First-principles data

We ran DFT-PBE on substitutional C on the N site (CN) (site 2 of 3) in Hf5N6Ti (space group #164) (C doping level: 4.17%) and found that its lattice constant a is 3.188 Å, its lattice constant c is 15.52 Å, its mean distance from the doped site to its 6 nearest neighbours is 2.193 Å and its change in volume per atom is 0.307 %.
When NiPdSi2Ti2 (space group #26) is calculated with DFT (LDA), the computed band gap is 0.00 eV.
We ran LAK on a neutral vacant Mo site (VMo) in MoNbS2Se2 (space group #187) (24 atoms per supercell) and found that its density of states within about 0.4 eV of the Fermi level is 0.656 states/eV per atom.
We ran WC on the (001) face of rock salt NTi (space group #225) (slab thickness = 10.6 Å) (remark: doubtful: it includes the strain energy of another functional's geometry) and found that its surface energy is 1.56 J/m2.
We ran DFT-PBE on the (0001) face of hcp Co (space group #194) (slab thickness = 18.1 Å) and found that its mean distance to the nearest neighbour is 2.446 Å, its distance between the film's outermost nuclei is 16.02 Å and its shortest distance between two atoms is 2.423 Å.
We ran DFT-PBEsol on CaO2Zn (space group #65) and found that its volume is 15.0 Å³/atom.
When the (10-11) face of MgO3Si ilmenite (slab thickness = 8.0 Å) is calculated with PBE0@PBE, the computed band gap is 5.58 eV. In the lab, bulk MgO3Si (enstatite, Pbca) shows a band gap of 8.8 eV (300 K, normal-incidence specular reflectance).
When the (10-10) surface of Be2Mn (space group P63/mmc) (10.7 Å film) is calculated with DFT-PBE (remark: doubtful: it includes the strain energy of another functional's geometry), the surface energy is 3.52 J/m2.
We ran DFT (LDA) on Ta2Se (space group P4/nmm) and found that its density of states within about 0.4 eV of the Fermi level is 0.561 states/eV per atom.
When O4SiTi (space group #65) is calculated with vdW-DF-cx, the computed smallest direct gap is 1.057 eV.
We ran PBE+D3(BJ) on the (11-20) face of BiGaInSb (space group #160) (slab thickness = 4.5 Å) and found that its electron affinity is 3.71 eV.
When B2NbSc (space group #31) is calculated with MACE-MPA-0 (machine-learned potential), the formation energy is -0.65 eV/atom.
We ran PBE+D3(BJ) on the (11-20) face of CGeSiSn (space group #156) (slab thickness = 3.7 Å) and found that its electron affinity is 3.94 eV.
When PbPd2Y2 (space group #127) is calculated with optB88-vdW (remark: doubtful), the density of states within about 0.2 eV of the Fermi level is 0.559 states/eV per atom.
When neutral Ca on the Mg site (CaMg) in CaMgO4 (space group #14) (24-atom cell, chemical potentials of the pure elements) is calculated with DFT-PBEsol, the formation energy is -0.32 eV.
When the (010) face of N3Ti2Zr (space group #71) (slab thickness = 8.8 Å) is calculated with DFT-PBE, the surface energy is 1.28 J/m2.